Calculated properties

When H in an interstitial position (H_i) in 2H-MoS2 is calculated with r2SCAN+rVV10 with HSE06 band edges (remark: a charge may not be stable; not checked against measurements), the zero-phonon line for hole capture in charge state 0 is 0.99 eV, the relaxation energy for hole capture in charge state 0 is 0.54 eV, the average phonon energy for hole capture in charge state 0 is 44 meV, the S (Huang–Rhys, lower bound) for h⁺ capture at q = 0 is 12.3, the classical barrier ΔE_b for non-radiative hole capture in the 0 charge state is 0.09 eV and the emission linewidth at 300 K for hole capture by the 0 charge state is 0.44 eV.